Simulation summary

Task: estimate the r2SCAN result for LiCuThS3 (Cmcm).
Answer: effective mass of electrons 1.40 m₀

Q: What does r2SCAN give for Ba₈Zr₃Sb₄O₂₄ (I4/mmm)?
A: The occupation n_5p per Sb atom is 1.1, the mean energy of the filled antimony 5p states measured from the valence band edge is -4.29 eV, the occupation n_2p per O atom is 5.1 and the mean energy of the filled oxygen 2p states measured from the valence band edge is -1.84 eV.

Q: What does r2SCAN give for Ta₂BP (P6₃/mmc)?
A: The ε2^inter(0.5 eV) is 39, the ε2^inter(0.75 eV) is 38, the ε2^inter(1 eV) is 32, the ε2^inter(1.25 eV) is 30, the ε2^inter(1.5 eV) is 26 and the ε2^inter(2 eV) is 19.

Q: What does r2SCAN give for CaScIr (P4/nmm)?
A: The Bader partial charge averaged over Ca sites is 1.31 e, the Bader partial charge averaged over Sc sites is 1.43 e and the Bader partial charge averaged over Ir sites is -2.75 e.

Task: estimate the r²SCAN+rVV10 result for C3H4N4Na2O7 (C2/c).
Answer: electron effective mass along a direction 15° from [100] 16 m₀, electron effective mass along the b axis 17 m₀ and electron effective mass at 15° from c* 44 m₀

Q: What does r2SCAN give for MgPd₂Sb₂ (Pmmn)?
A: The formation energy per atom is -0.5 eV/atom.

Q: What does r²SCAN shifted to the HSE06 gap give for Li₄ZnH₆ (Cc)?
A: The principal refractive index at 589 nm (22° from a) is 1.82, the refractive index at 44° from [001] at a wavelength of 589 nm is 1.84 and the real part of the refractive index for E ∥ b at 589 nm is 1.85.

Task: estimate the r2SCAN result for Cu₃Co₃Se₈ (R-3m).
Answer: real part of the relative permittivity at 633 nm 4.9 and imaginary part of the dielectric constant at a wavelength of 633 nm 16